ordered Mg0.8Zn0.2S (space group R3m); HSE06; theoretical E_g 3.9 eV